When an In atom (bonded to 6 O; 3.63 Å from the defect) at an O vacancy (charge 0; the missing O was bonded to 2 In and 1 Ga; nearest metals In at 1.5 Å, In at 1.8 Å, Ga at 2.2 Å, In at 3.6 Å and Ga at 3.7 Å) in amorphous multicomponent oxide with In, Ga and Zn cations in a mole ratio of 3:2:1 is calculated with r²SCAN (remark: such values missed their lab check, which had only other elements; a learned potential made the glass; the structure isn't a minimum in HSE06), the quadrupole coupling C_Q of ¹¹⁵In is -194 MHz and the field-gradient asymmetry η is 0.22.
When an In atom (bonded to 5 O; 3.82 Å from the defect) at interstitial H (charge -1; as H on metal; nearest metals In at 2.0 Å, In at 2.0 Å, Ga at 3.0 Å, Ga at 3.2 Å and In at 3.5 Å) in amorphous In-Ga oxide (In:Ga = 2:1) is calculated with LAK on r²SCAN geometries (remark: such values missed their lab check, which had only other elements; a learned potential made the glass; usually not the lowest form at this charge; includes a lasting rearrangement of the glass), the quadrupole coupling C_Q of ¹¹⁵In is -130 MHz.
We ran LAK on r²SCAN geometries on an In atom (bonded to 5 O; 3.31 Å from the defect) at an O vacancy with one H 2.6 Å away (charge -1; as H on metal; the missing O was bonded to 3 In and 1 Zn; the metals nearest to the vacant site are Ga at 1.7 Å, In at 1.7 Å, In at 2.5 Å, In at 2.9 Å and Zn at 3.2 Å) in amorphous multicomponent oxide with In, Ga and Zn cations in a mole ratio of 4:1:1 (remark: such values missed their lab check, which had only other elements; a learned potential made the glass; metals trap two of the electrons, and in HSE06 such forms are almost never as stable as charge +1; the sign means little, as η is near 1) and found that its quadrupole coupling C_Q of ¹¹⁵In is -67 MHz.
We ran r²SCAN on an In atom (bonded to 6 O at 2.11 to 2.30 Å) in amorphous multicomponent oxide with In, Ga and Zn cations in a mole ratio of 3:1:1 (quenched sample no. 7, free of defects) (remark: such values missed their lab check, which had only other elements; a learned potential made the glass) and found that its quadrupole coupling C_Q of ¹¹⁵In is 185 MHz and its field-gradient asymmetry η is 0.65.
When an In atom (bonded to 5 O at 2.06 to 2.23 Å) in a-InZnO (In:Zn = 5:1) (quenched sample no. 3, free of defects) is calculated with HSE06 on r²SCAN geometries (remark: such values missed their lab check, which had only other elements; a learned potential made the glass), the quadrupole coupling C_Q of ¹¹⁵In is 301 MHz.
When an In atom (bonded to 5 O; 3.08 Å from the defect) at an O vacancy holding one H (charge -1; as H on metal; the missing O was bonded to 2 In and 2 Ga; nearest metals Ga at 1.8 Å, In at 2.4 Å, Ga at 2.5 Å, In at 3.1 Å and In at 3.3 Å) in amorphous In-Ga-Zn oxide (In:Ga:Zn = 2:3:1) is calculated with r²SCAN (remark: such values missed their lab check, which had only other elements; a learned potential made the glass; it may ionize in a larger cell; metals trap two of the electrons, and in HSE06 such forms are almost never as stable as charge +1), the quadrupole coupling C_Q of ¹¹⁵In is 329 MHz and the field-gradient asymmetry η is 0.08.
When an In atom (bonded to 6 O; 3.68 Å from the defect) at an O vacancy with one H 3.8 Å away (charge -1; as H on metal; the missing O was bonded to 3 In and 1 Zn; the metals nearest to the vacant site are Zn at 1.8 Å, In at 1.8 Å, In at 2.2 Å, Zn at 2.9 Å and In at 3.2 Å) in a-InZnO (In:Zn = 2:1) is calculated with HSE06 on r²SCAN geometries (remark: such values missed their lab check, which had only other elements; a learned potential made the glass; it may ionize in a larger cell; metals trap two of the electrons, and in HSE06 such forms are almost never as stable as charge +1), the quadrupole coupling C_Q of ¹¹⁵In is 224 MHz.
We ran r²SCAN on an In atom (bonded to 6 O at 2.07 to 2.52 Å) in a-InGaO (In:Ga = 3:1) (quenched sample no. 7, free of defects) (remark: such values missed their lab check, which had only other elements; a learned potential made the glass) and found that its quadrupole coupling C_Q of ¹¹⁵In is -165 MHz and its field-gradient asymmetry η is 0.78.
We ran r²SCAN on an In atom (bonded to 5 O at 2.05 to 2.56 Å) in a-InGaO (In:Ga = 1:1) (quenched sample no. 5, free of defects) (remark: such values missed their lab check, which had only other elements; a learned potential made the glass) and found that its quadrupole coupling C_Q of ¹¹⁵In is -200 MHz and its field-gradient asymmetry η is 0.82.
When an In atom (bonded to 5 O at 2.06 to 2.21 Å) in amorphous In-Ga oxide (In:Ga = 1:2) (defect-free, quenched sample 3) is calculated with r²SCAN (remark: such values missed their lab check, which had only other elements; a learned potential made the glass), the quadrupole coupling C_Q of ¹¹⁵In is -118 MHz and the field-gradient asymmetry η is 0.48.
When an In atom (bonded to 4 O; to 5 O without the defect; 3.29 Å from the defect) at interstitial H (charge -1; as a hydroxyl; nearest metals In at 2.4 Å, In at 2.5 Å, In at 2.7 Å, In at 2.9 Å and Ga at 3.2 Å) in amorphous In-Ga-Zn oxide (In:Ga:Zn = 10:1:1) is calculated with HSE06 on r²SCAN geometries (remark: such values missed their lab check, which had only other elements; a learned potential made the glass; it may ionize in a larger cell; metals trap two of the electrons, and in HSE06 such forms are almost never as stable as charge +1; includes a lasting rearrangement of the glass), the quadrupole coupling C_Q of ¹¹⁵In is -249 MHz.